{"formula": "monoclinic AgAuSn6Bi2", "sg": "C2", "xc": "PBEsol", "average of the 8 shortest interatomic distances from the Ag site [Å]": 2.920}